Computed values

HSE06 on r2SCAN geometries gives an In atom (bonded to 5 O at 2.06 to 2.27 Å) in amorphous InGaZnO4 (defect-free, quenched sample 6) (remark: such values missed their lab check, which had only other elements; a learned potential made the glass) a ¹¹⁵In quadrupolar coupling constant C_Q of -189 MHz.